{"formula": "TaN(10-11) [P-6m2]/orthorhombic PbCl2(001)", "xc": "r²SCAN+rVV10 with HSE06 band edges", "remark": "this method failed a lab check: a barrier's change between two metals on one substrate", "Schottky barrier to the valence band [eV]": 3.59}
{"formula": "single-layer MoSe2 covered by amorphous Si0.6Al0.4O1.8", "xc": "dielectric-dependent PBE0", "remark": "a learned potential made the glass; this method failed its lab check", "theoretical insulator band gap [eV]": 8.708}
{"formula": "P43212 ZnP2(001) on I-42m Zr3GeO8(001)", "xc": "r²SCAN+rVV10", "W_sep [J m⁻²]": 0.83, "shortest film–substrate distance [Å]": 2.10, "interfacial dipole [eV]": 0.02}
{"formula": "trigonal HfS2(0001) grown on palmierite-type Ba3P2O8(0001)", "xc": "r²SCAN+rVV10", "W_sep [J m⁻²]": 0.27, "shortest film–substrate distance [Å]": 3.20, "interfacial dipole [eV]": 0.83}
{"formula": "LaAlO3/YGaO3, (001) orientation, at the in-plane lattice constant of LaAlO3", "xc": "a dielectric-dependent hybrid with spin–orbit coupling", "valence-band offset (LaAlO3 minus YGaO3) [eV]": 0.203, "theoretical energy gap of LaAlO3 [eV]": 5.680, "theoretical energy gap of YGaO3 [eV]": 6.521}
{"formula": "hexagonal La(0001)/tetragonal MnF2(100)", "xc": "r²SCAN+rVV10 with HSE06 band edges", "remark": "this method failed a lab check: a barrier's change between two metals on one substrate", "Schottky barrier to the conduction band [eV]": 1.18, "Schottky barrier to the valence band [eV]": 3.63}
{"formula": "monoclinic HgCdO2(11-1) grown on tetragonal AlGaAs2(100) [zincblende (110)]", "xc": "r²SCAN+rVV10", "W_sep [J m⁻²]": 1.41, "shortest film–substrate distance [Å]": 1.75, "interfacial dipole [eV]": -0.64}
{"formula": "orthorhombic Ag3PS4(100)/orthorhombic SrSi6N8(100) junction", "xc": "r²SCAN+rVV10 with HSE06 band edges", "valence-band offset (Ag3PS4 minus SrSi6N8) [eV]": 0.90, "conduction-band offset (Ag3PS4 minus SrSi6N8) [eV]": -1.24}
{"formula": "cubic LaAlO3(110) grown on rhombohedral RbTmO2(10-14)", "xc": "r²SCAN+rVV10", "W_sep [J m⁻²]": 0.95, "shortest film–substrate distance [Å]": 2.29, "interfacial dipole [eV]": 2.30}
{"formula": "hexagonal La(0001) grown on cubic PtAl(100)", "xc": "r²SCAN+rVV10", "W_sep [J m⁻²]": 2.79, "shortest film–substrate distance [Å]": 2.92, "Φ(La) − Φ(PtAl) [eV]": -1.16}
{"formula": "tetragonal ZnSiAs2(110)/tetragonal AlInP2(112) [zincblende (110)] junction, coincidence cell 3", "xc": "r²SCAN+rVV10 with HSE06 band edges", "remark": "not checked against measurements", "valence-band offset (ZnSiAs2 minus AlInP2) [eV]": 0.56, "conduction-band offset (ZnSiAs2 minus AlInP2) [eV]": 0.07}
{"formula": "RhSi deposited on SiGe(110)", "xc": "r²SCAN with HSE06 band edges", "Schottky barrier to the conduction band [eV]": 0.81, "Schottky barrier to the valence band [eV]": 0.22}
{"formula": "ZrPd3 deposited on AlGaN2(0001)", "xc": "r2SCAN", "interfacial energy [J m⁻²]": 1.52}
{"formula": "Si covered by amorphous P2Si2O9", "xc": "dielectric-dependent PBE0", "remark": "a learned potential made the glass; this method failed its lab check", "theoretical insulator band gap [eV]": 9.201}
{"formula": "largely disordered AlPt on amorphous HfO2", "xc": "r²SCAN with HSE06 band edges", "remark": "a learned potential made the glass; doubtful", "Schottky barrier to the valence band [eV]": 4.241}
{"formula": "ScGa on SiGe(001)", "xc": "r²SCAN with HSE06 band edges", "remark": "this method failed its lab check", "Schottky barrier to the conduction band [eV]": 0.25, "Schottky barrier to the valence band [eV]": 0.79}
{"formula": "GeO2/Ge(001) heterojunction with Sb replacing an interfacial Ge atom", "case": "incorporated dose: 1.55x10^14 at/cm2", "xc": "HSE06", "remark": "includes band bending; an idealized interface; this method failed its lab check", "dopant-induced potential step at the GeO2/Ge interface (positive when GeO2 bands rise relative to Ge) [eV]": -0.02}
{"formula": "orthorhombic Sr2Ge(001) grown on tetragonal AlGaAs2(001) [zincblende (100)]", "xc": "r²SCAN+rVV10", "W_sep [J m⁻²]": 1.31, "shortest film–substrate distance [Å]": 2.43, "interfacial dipole [eV]": -2.24}
{"formula": "hexagonal Hf(0001) grown on rhombohedral LaAlO3(0001)", "xc": "r²SCAN+rVV10", "shortest film–substrate distance [Å]": 2.15, "interfacial dipole [eV]": 1.71}
{"formula": "chalcopyrite AgAlTe2(110)/cubic AlSb(110) junction", "xc": "r²SCAN+rVV10 with HSE06 band edges", "remark": "not checked against measurements", "valence-band offset (AgAlTe2 minus AlSb) [eV]": -0.50, "conduction-band offset (AgAlTe2 minus AlSb) [eV]": -0.09}
{"formula": "monoclinic NbAs2(001) grown on orthorhombic Y3TaO7(110)", "xc": "r²SCAN+rVV10", "remark": "this method failed a lab check: work of separation", "W_sep [J m⁻²]": 1.80}
{"formula": "orthorhombic InS(010) grown on rhombohedral SrZrN2(10-14)", "xc": "r²SCAN+rVV10", "W_sep [J m⁻²]": 0.89, "shortest film–substrate distance [Å]": 2.06, "interfacial dipole [eV]": 2.67}
{"formula": "tetragonal InBi(102) grown on tetragonal Sn(100)", "xc": "r²SCAN+rVV10", "W_sep [J m⁻²]": 0.58, "shortest film–substrate distance [Å]": 2.92, "Φ(InBi) − Φ(Sn) [eV]": -0.01}
{"formula": "Pnma Sb2S3(100) on Pnma LaCrO3(100)", "xc": "r²SCAN+rVV10 with HSE06 band edges", "valence-band offset (Sb2S3 minus LaCrO3) [eV]": 0.71, "conduction-band offset (Sb2S3 minus LaCrO3) [eV]": -1.91}
{"formula": "P63mc CdBr2(0001) [4H polytype] on Ia-3 Mg3P2(110)", "xc": "r²SCAN+rVV10 with HSE06 band edges", "valence-band offset (CdBr2 minus Mg3P2) [eV]": -2.73, "conduction-band offset (CdBr2 minus Mg3P2) [eV]": -1.08}
{"formula": "hexagonal CdS(10-10)/tetragonal SnO2(110) junction", "xc": "r²SCAN+rVV10 with dielectric-dependent hybrid r²SCAN band edges", "remark": "this method missed its lab check", "valence-band offset (CdS minus SnO2) [eV]": 1.79, "conduction-band offset (CdS minus SnO2) [eV]": 0.53}
{"formula": "Al(001) on WO3(010) (monoclinic tungsten trioxide structure)", "xc": "r²SCAN+rVV10 with HSE06 band edges", "Schottky barrier to the conduction band [eV]": -0.12}
{"formula": "O as an interstitial at the interface of C54-TiSi2(010) on Si(001)", "case": "1.35×10¹⁴ per cm²", "xc": "HSE06", "remark": "the contact is strongly strained; an idealized interface; the same calculation in r2SCAN failed its lab check", "interface segregation energy E_seg with respect to bulk Si [eV]": -0.61, "dopant segregation energy, C54 TiSi2 bulk to interface [eV]": -1.95, "ΔE_part (C54-TiSi2 − Si) [eV]": 1.34}
{"formula": "β-AlxIn1−xGaO3 (x = 0.5)/β-AlxIn1−xGaO3 (x = 0.75), (010) orientation, at the in-plane lattice constant of β-Al0.75In0.25GaO3", "xc": "a dielectric-dependent hybrid with spin–orbit coupling", "conduction-band offset (β-Al0.75In0.25GaO3 minus β-Al0.5In0.5GaO3) [eV]": 0.636, "theoretical energy gap of β-Al0.5In0.5GaO3 [eV]": 4.700, "theoretical energy gap of β-Al0.75In0.25GaO3 [eV]": 5.548}
{"formula": "Mo2N deposited on Si(001)", "xc": "r²SCAN with HSE06 band edges", "remark": "this method failed its lab check", "Schottky barrier to the conduction band [eV]": 0.52, "Schottky barrier to the valence band [eV]": 0.60}
{"formula": "rhombohedral Ti5Al2C3(0001) grown on columbite CaNb2O6(010)", "xc": "r²SCAN+rVV10", "shortest film–substrate distance [Å]": 1.97, "interfacial dipole [eV]": 0.67}
{"formula": "NbS on Ge(111)", "xc": "r²SCAN with HSE06 band edges", "remark": "this method failed its lab check", "Schottky barrier to the conduction band [eV]": 0.25, "Schottky barrier to the valence band [eV]": 0.40}